Simulation summary

Calculations on interstitial titanium in 4H-carborundum (net spin 3 μB at charge +1 and 2 μB at charge 0) with DD-r2SCAN (remark: the spin is unsure; such values missed their lab check) yield a vertical emission energy for radiative capture of an electron by the defect in charge state +1 of 0.24 eV, a vertical excitation energy from the defect level to the CBM, initial charge state 0 of 0.81 eV, a photon energy of vertical emission on hole capture at charge 0, if radiative of 2.70 eV and a vertical photoionisation energy for hole release from charge state +1 of 3.26 eV. Calculations on *HN(CH3)2 → *N(CH3)2 + *H on the Hf/N-terminated HfN(100) facet with RPBE//rev-vdW-DF2 (remark: not checked against measurements; the program warned about an electronic state) yield a ΔE of reaction with adsorbates at infinite separation of -0.68 eV. With DFT (PBEsol), we obtain for Mn migration by the vacancy mechanism in hcp Ru (P63/mmc) (path: the lowest for long-range travel, on Ru's site, paired with a vacancy of Ru) (remark: a rival form or path lies close; this method missed its lab check) an activation volume for migration (positive when the barrier increases with pressure) of 1.3 Å³, a ∂E_m/∂ε_biax in the (001) plane, tensile strain positive of -67 meV/%, a (∂E_m/∂ε)_min over orientations, uniaxial stress along [100], tension positive of -52 meV/% and a max. dE_m/dε over orientations (uniaxial stress ∥ [100], tensile ε > 0) of 16 meV/%. With rev-vdW-DF2, we obtain for F adatom on Al/Rh-terminated RhAl(110) a shortest F–Al bond length between adsorbate and surface of 1.70 Å. With r2SCAN meta-GGA, we obtain for the MnP-type RhSi 90° (1 0 1)/(1 1 -2) asymmetric GB a largest-hole radius (distance to nearest atomic nucleus) of 2.18 Å. With HSE06//r2SCAN+rVV10, we obtain for an initially bare amorphous HfO2 slab with 2.5 O/nm² removed and 2 F added in place of each (1.20 nm² cell) (remark: a rebuilt layer, which a real surface needn't reach; one patch of a glass that a learned potential made) a vacuum level shift relative to the unmodified surface, referenced to the electrostatic potential deep in the slab of 0.15 eV. With scalar-relativistic r2SCAN, we obtain for an isolated pair of neutral B and Os atoms (lowest electronic state found, the interaction energy over the bare nuclei's repulsion) (remark: not checked against measurements; lacks spin-orbit coupling, which matters here) a screening function at an interatomic distance of 1.3 Å of 0.000766, a screening function at an interatomic distance of 1.4 Å of -0.000157 and a screening function at an interatomic distance of 1.5 Å of -0.000803. Calculations on Al–I scission in adsorbed Al(N(CH3)2)2I yielding surface-bound Al(N(CH3)2)2 and I fragments on Al/Sc-terminated Al3Sc(111) with harmonic transition-state theory on rev-vdW-DF2 (remark: this method missed its lab check on barriers; no saddle, as the path falls straight to the products) yield a log₁₀(k_−1/s⁻¹), reverse step, per site with θ = 1 for each reacting adsorbate, T = 300 °C of 9.4 and a log10 of the reactive sticking coefficient at 300 °C of 0.0. With ωB97M-V/SMD//B3LYP-D4, we obtain for the aqueous cleavage of the Y-O bond of Y(OH)2(H2O)-OSi(OH)3 (a cluster model of a silicate of Y) by H2O2 (keeping its O-O bond) (3 further explicit waters, etchant at 1 mol/L, a path on which the metal first binds the new group) (remark: this method missed its lab check; the metal has fewer neighbors than in many solids, so may react far more easily than its film; the metal may hold too few waters; ωB97M-V's barriers on metals are below measured ones; forms with a further bridge, which can be much lower, were left out) a Gibbs free energy of activation ΔG‡ at 25 °C for the greatest climb from the reactants or any previously reached minimum (whether or not on the path) of 52.5 kJ/mol and a decadic logarithm of the Eyring–Polanyi rate per bond in s⁻¹ at 25 °C with etchant at 1 mol dm⁻³ of 3.6. With PBEsol (partly with r2SCAN force constants) + T-matrix and Boltzmann transport, we obtain for interstitial lithium in monoclinic gallia (charge +1, no free-carrier scattering, 1e20 defects/cm³) (remark: the same calculation in r2SCAN missed its lab check on dopants that give free carriers; the defect's scattering is probably a little low; the longest shear waves are probably too slow) an average inverse phonon lifetime due to defects at 1 THz of 0.28 ns⁻¹. Calculations on defect complex V_O + 2 F near the heterointerface of an amorphous Al2O3 film on amorphous InGaZnO4 (5.1 Å into the amorphous Al2O3 from interface 1) with HISS (remark: one site in one model; a nearby site is lower; a lower state of another sort isn't counted; a lower structure may be missing; not checked against measurements) yield a −ΔE for the capture of 2 free F atoms, E_F at the VBM of a-InGaZnO4 of 4.08 eV, a binding energy of 2 F relative to free atoms (positive = bound), with the Fermi level at midgap of amorphous InGaZnO4 of 7.63 eV and an energy released on binding 2 free F atoms, for E_F = E_CBM of amorphous InGaZnO4 of 11.18 eV. With r2SCAN+rVV10, we obtain for GaMe3 adsorbed on fluorinated rutile SnO2(110), with 4.7 terminal F and 4.7 bridging F per nm² (coverage 0.78 per nm², intact) (remark: partly dissociated, with a bond stretched by over 18%; the gap nearly closes, so it's sensitive to the cell and method; at best metastable, as a reacted form is lower in r2SCAN+rVV10) a nonlocal correlation contribution to the adsorption energy (dispersion) of -0.32 eV. Calculations on Cu(hfac)2 adsorbed on Cu(111) (hfac: hexafluoroacetylacetonate) with optB88-vdW//rev-vdW-DF2 (remark: the same calculation in rev-vdW-DF2 missed its lab check on binding energies) yield a ΔG of adsorption at 200 °C and a pressure of 10 Pa, harmonic adsorbate model of -0.69 eV, a ΔG of adsorption at 300 °C and a pressure of 10 Pa, harmonic adsorbate model of -0.41 eV and a ΔG of adsorption at 400 °C and a pressure of 10 Pa, harmonic adsorbate model of -0.14 eV. With DFT-LDA, we obtain for anatase TiO2 with 2 Ga for Ti and 2 Sb for Ti in 8 formula units (lowest arrangement found, stress-free) (remark: the same calculation in r2SCAN+rVV10 missed its lab check; these methods wrongly put other TiO2 phases below rutile) a total energy with respect to the rutile phase of 151.0 meV per formula unit. Calculations on R3m-phase InGaZnO4 doped on the Ga site at Hf/(Hf + Ga) = 11.1 at.% (1.4×10²¹ Hf atoms/cm³) (crystal with Ga and Zn in separate layers, periodic array of neutral dopants, at the undoped r2SCAN lattice, no spin-orbit coupling) with TASK on r2SCAN geometries (remark: the same calculation in HSE06 missed its lab check) yield a band-filling shift of the absorption edge for as many electrons in the rigid bands of the dopant-free host of 1.265 eV, a m*_opt (undoped host, rigid bands, same electron concentration) of 0.476 m_0 and a bare plasma energy for the same number of electrons in the rigid bands of the undoped host of 1.99 eV. With r2SCAN+rVV10, we obtain for the reaction Si-CH3 + HCl → Si-Cl + CH4 of one molecule with one Si-CH3 bond in organosilicate glass (SiCOH) with one methyl group to each Si (modelled as Si22C22O33H66) (at one 1.85 Å bond picked for a low transition state, with the attacked Si bonded to 2 O and 2 C, and the leaving C to 3 H and 1 Si at angles of 111°, 111° and 113° to the bond, before the molecule comes) (remark: the glass is a bond-switching model) a partial charge of the attacked silicon from Bader analysis of 3.04 e and a Bader charge q(C) of the leaving atom of -0.73 e. With r2SCAN meta-GGA, we obtain for an O atom (bonded to 2 Ga and 2 Zn; 2.75 Å from the defect) at interstitial H (charge -1; as H on metal; nearest metals Zn at 1.6 Å, Ga at 2.6 Å, Zn at 2.6 Å, Zn at 3.0 Å and Ga at 3.1 Å) in a-GaZnO (Ga:Zn = 1:1) (remark: not checked against measurements; a learned potential made the glass; usually not the lowest form at this charge; without the cell's charged background, about 0.2 eV higher per unit of positive charge; with the core hole its sign may differ) an initial-state O 1s binding energy relative to the average for oxygen in the defect-free film of 0.15 eV and an initial-state chemical shift of the O 1s XPS binding energy from the same atom's defect-free value of 0.04 eV. Calculations on the band of the N-H stretch of hydrogen-bonded NH bonded to three Ga (6 modes per cell) on GaN(10-10), with one F on each top Ga and one H on each top N (1.0 nm² cell) with DFT (PBEsol) (remark: not checked against measurements; rough, from few k-points) yield an infrared band strength per cell, summed over the two in-plane axes of 540 km/mol. Calculations on an In atom (bonded to 6 O at 2.07 to 2.22 Å) in a-InGaZnO4 (defect-free, quenched sample 6) with HSE06 on r2SCAN geometries (remark: such values missed their lab check, which had only other elements; a learned potential made the glass) yield a ¹¹⁵In C_Q of 177 MHz. With DFT-LDA, we obtain for the antipolar Pbca phase of Hf0.5Zr0.5O2 with Sc substituted on 6.25% of the cation sites and 1.56% of the O sites vacant for charge compensation (clamped to the polar phase's (111) plane at +2% biaxial strain, in its own lowest orientation, one quasi-random Hf15Zr15Sc2O63 cell) (remark: not checked against measurements) a shortest pseudocubic lattice parameter of 5.016 Å, an intermediate axis length of the pseudocubic unit cell of 5.071 Å and a length of the longest pseudocubic cell edge of 5.220 Å. Calculations on one NH3 molecule in densified a-SiO2 (at one cell's lowest site, centred 2.12 Å from the nearest atom of the undisturbed glass, closest contact N to Si 1.92 Å, at rest) with r2SCAN+rVV10 (remark: the glass is a bond-switching model) yield a 7th highest harmonic vibrational wavenumber of the guest in the rigid glass of 840 cm-1, a 8th highest harmonic vibrational wavenumber of the guest in the rigid glass of 800 cm-1, a 9th highest harmonic vibrational wavenumber of the guest in the rigid glass of 510 cm-1, a 10th highest harmonic vibrational wavenumber of the guest in the rigid glass of 320 cm-1, a 11th highest harmonic vibrational wavenumber of the guest in the rigid glass of 250 cm-1 and a 12th highest harmonic vibrational wavenumber of the guest in the rigid glass of 200 cm-1. With r2SCAN on r2SCAN+rVV10 geometries, we obtain for intact adsorbed NH3 on Ir(111) with a quarter monolayer of O adsorbed at fcc hollows in a (2×2) pattern (coverage 0.98 per nm²) a work function of the adsorbate-covered surface of 4.78 eV. Calculations on a vacancy of N in beta-Si3N4 (P63/m) (on the N site with 3 Si neighbours at a mean 1.74 Å, net spin 0 μB at charge -1 and 1 μB at charge -2, in a metastable form at charge -2) with HISS (remark: from an extrapolated curve; such barriers missed their lab check, and real ones can be far lower) yield a classical electron capture barrier at charge -1 from the configuration coordinate diagram of 0.00 eV. With transition-state theory on optB88-vdW//r2SCAN+rVV10, we obtain for the reaction [C4H9S]* + Ru(chd)(CO)3 → [C4H9S]Ru(chd)(CO)2* + CO (Ru(chd)(CO)3 = tricarbonyl(1,3-cyclohexadiene)ruthenium) at a full inhibitor layer of butanethiol (bound by BuSH → C4H9S* + ½ H2; 5.6 per nm²) on clean (100)-oriented TiN surface (1.78 nm² cell, gas at 10 Pa) (remark: not checked against measurements; from a constrained structure, not a true saddle; its electronic state is in doubt; the reference layer relaxed to a lower form; with estimated vibrations) a log10 k_fwd (k_fwd in s⁻¹, adsorbed reactant) at 250 °C of -43.2. With ωB97X-D3(BJ), we obtain for the gas-phase ligand exchange AlH(CH3)2 + AlI3 → AlH(CH3)I + Al(CH3)I2 a newly formed Al–I bond distance in product 1 of 2.46 Å, a Mayer bond order of the first product's new aluminum–iodine bond of 1.16, a Hirshfeld partial charge on the Al atom of the first product of 0.49 e, a newly formed Al–C bond distance in product 2 of 1.93 Å, a Mayer bond order (MBO) of the newly formed Al–C bond in the second product of 1.14 and a Hirshfeld atomic charge of Al in the second reaction product of 0.44 e. Calculations on the reaction Co(CH3)Cl* → CoCl* + CH3* on Al/Co-terminated CoAl(110) with rev-vdW-DF2 (remark: this method missed its lab check) yield a barrier height from the adsorbed reactant to the transition state of 0.13 eV. With DFT (PBEsol), we obtain for randomly placed Si atoms on Mo sites in Mo (Im-3m) (3.0 per 100 lattice sites) a root-mean-square displacement of atoms from their ideal lattice positions of 0.02 Å and a largest principal strain against the perfect crystal at equal volume (in any cell, uncertain by up to 2 points) of 0.1 %. With HSE06 hybrid DFT, we obtain for the vacancy–sulfur complex (V_Si–S_Si) in elemental silicon (charge -1, spin 1/2, about Cs symmetry, nucleus: Si with 4 Si at 2.36 to 2.37 Å, 4.06 Å from the atom with the most spin, mean of 2 alike) (remark: sensitive to the k-mesh; rough, as it's sensitive to the k-mesh; the isotropic part lacks core polarization) a smallest-magnitude principal value of the ²⁹Si hyperfine tensor of -14.4 MHz, a ²⁹Si hyperfine parameter A_2 (principal values ordered by magnitude) of -14.8 MHz and a largest-magnitude principal component of A(²⁹Si) of -21.1 MHz. With r2SCAN + a Boltzmann size-effect model, we obtain for D022 Ni3V ((100) top surface, current in that plane and perpendicular to [010], single crystal with fully diffuse surfaces) (remark: not checked against measurements; its bulk resistivity comes from a calculation that missed its lab check) a resistivity at 295 K for a film thickness of 5 nm of 23.3 μΩ cm, a resistivity at 295 K for a film thickness of 10 nm of 17.9 μΩ cm and a resistivity at 295 K for a film thickness of 20 nm of 15.0 μΩ cm. Calculations on C at the coincidence interface of Ru(0001) with Si-terminated 3C-SiC(111) (most stable site, one solute atom per 0.76 nm², matched at 4:3 surface cells, rotated by 30°, SiC strained by 1.4% and 1.4%) with r2SCAN meta-GGA (remark: an idealized interface, with no sites tried inside the SiC) yield a minimum C-Ru distance from the solute of 1.95 Å, a Bader charge of the carbon solute of -0.87 e and a Voronoi volume of the C solute of 8.4 Å³. With r2SCAN+rVV10, we obtain for Pt(MeCp)Me3 adsorbed on bare cubic TaN(100), distorted (coverage 0.65 per nm², intact) (remark: partly dissociated, with a bond stretched by over 18%; the thin slab distorts; the surface is metastable, as it has a lower form) a net charge of the adsorbed species by Bader partitioning of -1.15 e and a Φ(with adsorbate) − Φ(without adsorbate) of -0.04 eV. With HISS, we obtain for F interstitial in an amorphous In-Ga mixed oxide (In:Ga = 1:1 by moles of metal) (at a site where it rests at charge -1 as a fluoride ion, with F bonded to Ga at 1.82 Å, In at 2.42 Å, Fermi level at the conduction band minimum, against ½F2) (remark: a learned potential made the glass; not checked against measurements; one site in one model; includes a lasting rearrangement of the glass) a formation energy of the defect in the -1 charge state of -3.64 eV.